Computed values

Within rev-vdW-DF2, CHOH(ads) on Cl-precovered Ir(111) with an Cl areal density of 7.8 × 10^14 cm⁻² (supercell area of 1.03 nm²) (remark: this method missed its lab check on clean surfaces; the layer rearranges into a higher form than its reference, and a lower one may exist; the search may have missed a lower arrangement of the layer) is found to have a formation energy E_f with respect to gaseous CH4, H2O and H2 of 1.14 eV and a ΔΔE_ads vs. clean surface (positive = weaker binding) of 0.21 eV.
Within r2SCAN on HSE06 geometries, an oxygen interstitial paired with silicon replacing zirconium (O_i–Si_Zr) in monoclinic zirconium oxide (P21/c) (charge +1, spin 1/2, about C1 symmetry, nucleus: O with 1 Si at 1.78 Å and 2 Zr at 2.10 to 2.22 Å, 2.3 Å from the atom with the most spin) (remark: in a test radical the isotropic part was over 25% off the all-electron value) is found to have a ¹⁷O hyperfine coupling (A_xx + A_yy + A_zz)/3 of -19.2 MHz and a ¹⁷O dipolar hyperfine coupling T (A∥ = a_iso + 2T) of -17.0 MHz.
A Zn atom (bonded to 4 O; 2.48 Å from the defect) at interstitial H (charge -1; as a hydroxyl; nearest metals Ga at 2.3 Å, Zn at 2.4 Å, Zn at 2.5 Å, Zn at 2.6 Å and In at 2.6 Å) in amorphous InGaZnO4 (cooled at 3 K/ps) was studied in LAK on r2SCAN geometries (remark: such values missed their lab check; a learned potential made the glass; it may ionize in a larger cell; metals trap two of the electrons, and in HSE06 such forms are almost never as stable as charge +1), where its C_Q(⁶⁷Zn) equals -26.8 MHz.
Within HSE06 ΔSCF, a Si atom (bonded to 3 O at 1.62 to 1.67 Å and 1 Si at 2.49 Å; 1.3 Å from the defect's centre; 4.6 Å into the amorphous SiO2 from the interface at the C face (000-1) of 4H-SiC) at an O vacancy (charge 0; 4.3 Å into the amorphous SiO2 from the interface at the C face (000-1) of 4H-SiC) in a stack of SiO2 on the polar faces of 4H-SiC (remark: atoms' shifts narrowly missed their lab check; one small model of the interface; the frozen core made Si's shifts 12% too large in test molecules; includes this model's interface dipole) is found to have a Si 2p BE shift (reference: mean peak position inside defect-free 4H-SiC) of 2.17 eV.
O at the coincidence interface of Cu(111) with two sheets of 2H-MoS2 (solute coverage 1 atom per 1.04 nm², 19:12 coincidence cell, 6.6° rotation, MoS2 strained -0.2% and -0.2%) was studied in rev-vdW-DF2 (remark: not checked against measurements; an idealized interface, with no sites tried inside the MoS2), where its impurity segregation energy at the preferred site with respect to an interstitial position in bulk Cu (negative = exothermic) equals -0.73 eV.
substitutional Cl on the O site in amorphous In-Ga-O (In:Ga = 1:1) (oxygen site, original nearest neighbors: Ga 1.83 Å, In 2.09 Å, In 2.10 Å) was studied in DD-PBE0 (remark: a learned potential made the glass; not checked against measurements; one site in one model; one of its charges may have a lower form; the ion has left its site, so it's more like an interstitial near a neutral vacancy; includes a lasting rearrangement of the glass), where its transition level ε(+/-) measured down from the CBM equals -0.39 eV.
Within r2SCAN+rVV10//rev-vdW-DF2, MoI4 on Si-terminated Mo3Si(110) with 3.7 preadsorbed N(CH3)2 per nm² (supercell area of 1.35 nm²) (remark: the same calculation in rev-vdW-DF2 missed its lab check on clean surfaces; the layer rearranges into a higher form than its reference, and a lower one may exist; the search may have missed a lower arrangement of the layer) is found to have an adsorption energy E_ads (negative = bound) of -1.78 eV.
The etch step (*O)SiF3 + HF(g) + NH3(g) → *OH + NH3(g) + SiF4(g) (HF breaking the last Si-O back bond, with NH3 as the proton's relay; once the site has reacted with 2 HF) on amorphous SiO2 (4.1 OH/nm²) (bonded neighbors of one Si in the initial state: F (1.57 Å), F (1.57 Å), F (1.57 Å), O (1.59 Å), lateral cell area 1.45 nm²) was studied in r2SCAN+rVV10 (remark: this method missed its lab check on barriers; a higher saddle may lie on the way; a lower path may exist; one patch of a glass that a learned potential made; one site of one small amorphous model; the saddle covers only a later part of the step; the saddle covers only part of the step; the saddle may be that of another motion; the surface is metastable, as it has a lower form), where its energy barrier of the back reaction from the adsorbed products equals 0.19 eV.
A surface N atom (bonded to 3 Si; 2.0 Å below the adsorbate-free surface's top heavy atom) beside reacted acetic acid (split into C2H3O2 (on Si) and H (on N)) on beta-Si3N4 (10-10) (clean surface) (coverage = 0.76/nm2) was studied in r2SCAN on r2SCAN+rVV10 geometries (remark: other products may be lower), where its Bader effective charge of nitrogen in the ground state equals -2.32 e and its QTAIM charge of N in the presence of the core hole, including the hole's charge equals -1.73 e.
A substitutional tungsten impurity (WSi) in elemental silicon (charge -1, spin 1/2, about D2d symmetry, nucleus: Si with 4 Si at 2.35 to 2.36 Å, 3.87 Å from the atom with the most spin, mean of 4 alike) was studied in HSE06, where its spin-up minus spin-down electron count in the atom's Voronoi cell equals 0.017 electrons, its integrated s spin density inside the atomic PAW sphere equals 0.005 electrons and its local p-channel spin population (PAW-sphere projection) equals 0.006 electrons.
Within harmonic transition-state theory on optB88-vdW//rev-vdW-DF2, the reaction Ni(CH2CHCH2)(Cp)* → Ni(CH2CHCH)(Cp)* + H* on Ni-terminated δ-Ni2Si(100) (axes b < a < c) precovered with 7.6 H per nm² (1.05 nm² cell) (remark: the same calculation in rev-vdW-DF2 missed its lab check on clean surfaces' barriers; the barrier may be too high, as the path starts above the reactants' lowest state; the layer rearranges into a higher form than its reference, and a lower one may exist; may be too fast, as any rise to the separated fragments isn't counted) is found to have a log10 γ (reaction probability per gas-phase collision with the surface, no blocking by the layer, 300 °C) of -0.1.
Within ωB97M-V//r2SCAN+rVV10, HBr/SrO-terminated tetragonal SrTiO3(001) (clean) (adsorbed as the whole molecule, 0.83 per square nanometre) (remark: not checked against measurements; the real surface's reconstruction is left out; at best metastable, as a reacted form is lower in r2SCAN+rVV10) is found to have an adsorption energy (negative if bound) of -0.37 eV.